| crystal | case | theory | remark | result |
|---|---|---|---|---|
| (0001)-oriented Ru with a (2×2) superstructure of hcp-bound O (one O per four surface Ru atoms) | HfCl4 adsorbed on a full inhibitor layer of (dimethylamino)trimethylsilane (bound by SiMe3(NMe2) → SiC3H9* + C2H6N*; 1.1 per nm²), A = 1.76 nm² per cell | transition-state theory on rev-vdW-DF2//r2SCAN+rVV10 | not checked against measurements; the inhibitors move aside, over an unknown barrier; with estimated vibrations | Arrhenius parameter Ea of molecular desorption at 250 °C 1.74 eV; 150 °C rate constant for desorption as the intact molecule, as log10(k/s⁻¹) -3.4; 250 °C rate constant for desorption as the intact molecule, as log10(k/s⁻¹) 0.5; 350 °C rate constant for desorption as the intact molecule, as log10(k/s⁻¹) 3.2 |
| clean W(110) | tris(acetylacetonato)ruthenium adsorbed, A = 1.48 nm² per cell | transition-state theory on rev-vdW-DF2//r2SCAN+rVV10 | this method missed its lab check on desorption; crowded by its periodic images; the adsorbed molecule has a nearly broken bond | Arrhenius parameter Ea of molecular desorption at 250 °C 7.16 eV; 150 °C rate constant for desorption as the intact molecule, as log10(k/s⁻¹) -60.3; 250 °C rate constant for desorption as the intact molecule, as log10(k/s⁻¹) -43.9; 350 °C rate constant for desorption as the intact molecule, as log10(k/s⁻¹) -32.9; 450 °C rate constant for desorption as the intact molecule, as log10(k/s⁻¹) -24.9 |
| amorphous SiO2 with 4.1 OH per nm² | triisobutylaluminium adsorbed on a full inhibitor layer of (dimethylamino)trimethylsilane (bound by SiMe3(NMe2) + H* → SiC3H9* + C2H7N; 2.8 per nm²), less one molecule per cell,, 1.45 nm² cell | transition-state theory on HSE06-D3(BJ)//r2SCAN+rVV10 | not checked against measurements; one patch of a glass that a learned potential made; the slab has a lower form; with estimated vibrations | Arrhenius parameter Ea of molecular desorption at 250 °C 1.06 eV; 150 °C rate constant for desorption as the intact molecule, as log10(k/s⁻¹) 8.2; 250 °C rate constant for desorption as the intact molecule, as log10(k/s⁻¹) 10.7; 350 °C rate constant for desorption as the intact molecule, as log10(k/s⁻¹) 12.3 |
| bare cubic TaN(100), distorted | tetrakis(dimethylamido)hafnium adsorbed on a full inhibitor layer of 3-hexyne (bound by hexyne → C6H9* + ½ H2; 3.2 per nm²), less one molecule per cell,, 1.54 nm² cell | transition-state theory on rev-vdW-DF2//r2SCAN+rVV10 | not checked against measurements; its electronic state is in doubt; the ideal slab's distortion is peculiar to this cell; with estimated vibrations | Arrhenius parameter Ea of molecular desorption at 250 °C 0.76 eV; 150 °C rate constant for desorption as the intact molecule, as log10(k/s⁻¹) 10.0; 250 °C rate constant for desorption as the intact molecule, as log10(k/s⁻¹) 11.8; 350 °C rate constant for desorption as the intact molecule, as log10(k/s⁻¹) 12.9 |